formula; system; theory; remark; defect charge state with EF aligned to the electrode Fermi level [e]
O vacancy (V_O) in an MIM stack of amorphous Al₂O₃ with TaN(001) electrodes, 4.8 more O atoms/nm²; 9.5 Å from the electrode's outer plane at interface 1, in the amorphous Al2O3, at a site bonded to 2 Al, 8.0×10¹³ per cm²; LAK; one site in one model; 0.00